DFT (LDA) gives Mg,Nb-codoped polar orthorhombic Hf₀.₅Zr₀.₅O₂ (Pca2₁) with 6.25% Mg and 12.5% Nb on the cation sites (stress-free, one quasi-random Hf13Zr13Nb4Mg2O64 cell, lowest unconstrained path found for polarization reversal in 32 formula units) (remark: not checked against measurements) a polarization switching barrier of 41.8 meV per formula unit. DFT (LDA) gives polar orthorhombic (Pca21) Hf0.5Zr0.5O2 with Ba on 6.25% of the cation sites and compensating vacancies on 3.12% of the O sites ((111) film at -2% biaxial strain, one quasi-random Hf15Zr15Ba2O62 cell, lowest unconstrained path found for polarization reversal in 32 formula units) (remark: not checked against measurements; the path passes a structure below both polar states) a polarization switching barrier of 15.6 meV per formula unit. DFT-r2SCAN gives ZrO₂ (polar orthorhombic Pca2₁) doped with Ho on 6.25% of the cation sublattice and charge-balanced by vacancies on 1.56% of O sites (stress-free, one quasi-random Zr30Ho2O63 cell, uniform polarization reversal through the tetragonal structure) (remark: not checked against measurements) a polarization switching barrier of 30.9 meV per formula unit, a total energy change on polarization reversal with the dopant configuration frozen of 13.7 meV per formula unit and a c-axis spontaneous polarization, half the polarization change on switching of 46.4 μC/cm². DFT (LDA) predicts that Sc,Mo-codoped polar orthorhombic HfO₂ (Pca2₁) with 6.25% Sc and 3.12% Mo on the cation sites (stress-free, one quasi-random Hf29Sc2MoO64 cell, uniform polarization reversal with the polar and spacer layers swapping roles) (remark: not checked against measurements; another path to the same state is lower) has a polarization switching barrier of 123.5 meV per formula unit. DFT-r2SCAN gives polar orthorhombic (Pca21) Hf₀.₅Zr₀.₅O₂ with Sn on 6.25% of the cation sites ((111) film at +2% biaxial strain, one quasi-random Hf15Zr15Sn2O64 cell, uniform polarization reversal with oxygen crossing the cation planes, through Pbcm) (remark: not checked against measurements) a polarization switching barrier of 186.6 meV per formula unit, a total energy change on polarization reversal with the dopant configuration frozen of 5.4 meV per formula unit and a c-axis spontaneous polarization, half the polarization change on switching of 76.7 μC/cm². r2SCAN+rVV10 predicts that polar orthorhombic (Pca21) ZrO2 with uncompensated vacancies on 1.56% of the O sites ((111) film at +2% biaxial strain, Zr32O63 cell, uniform polarization reversal through the tetragonal structure) (remark: not checked against measurements) has a polarization switching barrier of 30.3 meV per formula unit, a total energy change on polarization reversal with the dopant configuration frozen of 2.2 meV per formula unit, a c-axis spontaneous polarization, half the polarization change on switching of 48.6 μC/cm² and an OOP spontaneous polarization of 27.7 μC/cm². HSE06 on r2SCAN+rVV10 geometries gives polar orthorhombic (Pca21) HfO₂ with Ce on 6.25% of the cation sites ((001) film at +1% biaxial strain, one quasi-random Hf30Ce2O64 cell, lowest unconstrained path found for polarization reversal in 32 formula units) (remark: not checked against measurements; its saddle is one of uniform reversal) a polarization switching barrier of 22.7 meV per formula unit. r2SCAN+rVV10 predicts that polar orthorhombic (Pca21) ZrO2 with Mg on 6.25% of the cation sites and W on 6.25% of the cation sites (stress-free, one quasi-random Zr28Mg2W2O64 cell, uniform polarization reversal with oxygen crossing the cation planes, through Pbcm) (remark: not checked against measurements) has a polarization switching barrier of 116.2 meV per formula unit, a total energy change on polarization reversal with the dopant configuration frozen of 2.2 meV per formula unit and a c-axis spontaneous polarization, half the polarization change on switching of 68.5 μC/cm².